| Compound | Symmetry | System | Method | Remark | Isotropic aggregate V<sub>S</sub> [km/s] | θ<sub>D</sub>^el [K] |
|---|---|---|---|---|---|---|
| Hf<sub>3</sub>Ru<sub>2</sub>Ni | No. 139 | I4/mmm chemical order, 67% hetero-pairs | MACE-MPA-0 (machine-learned potential) | - | 2.102 | 274.8 |
| TiIr<sub>2</sub> | No. 62 | - | HSE06 | - | 3.056 | 416.9 |
| CuGa<sub>2</sub>Te<sub>4</sub> | No. 111 | - | LDA | - | 1.656 | 181.7 |
| Al<sub>2</sub>OTe<sub>2</sub> | No. 44 | - | r2SCAN | - | 2.020 | 216.5 |
| Na<sub>2</sub>TlBr<sub>3</sub> | No. 71 | - | PBEsol | - | 1.425 | 153.4 |
| BaGa<sub>2</sub>Se<sub>2</sub>Te<sub>2</sub> | No. 66 | - | HISS | - | 1.761 | 182.2 |
| Pu<sub>4</sub>LaCo<sub>3</sub> | No. 140 | - | r2SCAN | doubtful | 0.881 | 106.7 |
| ScZnAlSn | Pmmm | - | LDA | - | 2.846 | 361.8 |
| Y2S2Se | Immm | - | r2SCAN | - | 2.696 | 296.0 |
| UAsS | No. 139 | - | PBEsol | - | 2.473 | 306.4 |
| ZnAl<sub>2</sub>SnN<sub>4</sub> | No. 6 | - | SOGGA11 | - | 3.991 | 581.8 |
| CrPd<sub>8</sub> | No. 139 | in the ferromagnetic phase | PBEsol | - | 2.362 | 325.7 |
| YPd | Cmcm | on the lattice of YCu | PBEsol | - | 2.047 | 249.8 |
| Cs<sub>2</sub>LiMnH<sub>6</sub> | No. 164 | - | PBEsol | - | 1.728 | 228.1 |
| GaAl<sub>4</sub>As<sub>2</sub>Sb<sub>3</sub> | No. 119 | - | PBEsol | - | 2.725 | 302.4 |
| AgAlSiTe<sub>2</sub>Se<sub>2</sub> | No. 1 | - | PET-OMAD-S (machine-learned potential) | - | 1.889 | 208.0 |
| InAl<sub>4</sub>P<sub>4</sub>As | No. 82 | - | PBEsol | - | 3.598 | 427.1 |
| PdAg | No. 11 | at the lattice parameters of AuAg | PBEsol | - | 1.777 | 232.1 |
| SnZn<sub>3</sub>S<sub>2</sub>Se<sub>2</sub> | No. 35 | - | PBEsol | doubtful | 1.917 | 226.6 |
| TlAuCdS<sub>2</sub> | No. 13 | - | LDA | - | 1.066 | 125.1 |
| Ag<sub>2</sub>Al<sub>2</sub>SeS<sub>3</sub> | No. 5 | - | PBEsol | - | 2.141 | 258.7 |
| CuBS<sub>2</sub> | No. 4 | - | PBEsol | - | 3.244 | 434.2 |
| AmBi | No. 166 | - | r2SCAN | - | 1.258 | 128.6 |
| NbIr<sub>3</sub>Ga<sub>2</sub> | No. 123 | pressure: 5 GPa | PBEsol | doubtful | 2.783 | 384.0 |